{"formula": "K2Hg3Ge2S8", "sg": "C2, monoclinic", "xc": "Pollmann-Büttner model on r2SCAN+rVV10, with the ions' screening", "direct-exciton E_B with ionic screening included [eV]": 0.1332, "phonon-screened direct exciton radius [Å]": 7.1}